Computed values

Ga3AlP4 (P-43m), silicon interstitial defect, chemically ordered alloy
functional: DD-RSH-CAM
remark: the guest may have taken a host atom's site
minimum Si–P interatomic distance in charge state +4: 2.25 Å
minimum Si–P interatomic distance in charge state 0: 2.26 Å
minimum Si–Ga interatomic distance in charge state -2: 2.33 Å